Simulation summary

1. Pd3Ge4 (R-3m), substitutional zinc on the palladium site (next to 7 Ge and 1 Pd), 1 in 12: BEEF-vdW (remark: doubtful: it includes the strain energy of another functional's geometry) ΔE_sub 1.0 eV
2. V2MoFe (Fm-3m): HSE06 N(E) within ~0.2 eV of E_F 0.243 states/eV per atom
3. Au3Ag7 (P-1), substitutional indium on the gold site (next to 10 Ag and 2 Au), 1 in 9: HSE06 (remark: doubtful) ΔE_sub -0.1 eV
4. Ta4Mo3 (C2/m), (100) face, 15.2 Å film: WC work function φ 3.8 eV
5. Pt2CuAl (P4/mmm), Cd substituting for Al, 1 in 8: PET-OMat-S (machine-learned potential) ΔE_sub 1.9 eV
6. Cs3H2F (I4/mmm), (110) face, 12.2 Å film: TM (remark: doubtful: it includes the strain energy of another functional's geometry) E_surf 0.1 J/m2
7. Sc6NiGa5 (Cmmm), (010) face, 20.8 Å film: BEEF-vdW N(E) within ~0.2 eV of E_F 0.742 states/eV per atom
8. LaGa3 (C2/m), (001) surface, 20.8 Å film: LDA N(E) within ~0.2 eV of E_F 0.308 states/eV per atom
9. Y5SiSe4 (I4/m), neutral Se interstitial, 30-atom cell: r2SCAN N(E) within ~0.4 eV of E_F 0.345 states/eV per atom
10. Ti6CuTe2, (10-10)-oriented film, about 12 Å thick (on the ordered crystal's own axes), with Zr for the outermost Ti: LDA (remark: doubtful) work function φ 3.5 eV
11. CuAl5 (P4/mmm), substitutional silicon on the aluminum site (site 1 of 3), 1 in 20: LDA N(E) within ~0.4 eV of E_F 0.362 states/eV per atom
12. Sc2Mn3Zn4 (Fmmm): r2SCAN+rVV10 N(E) within ~0.4 eV of E_F 0.588 states/eV per atom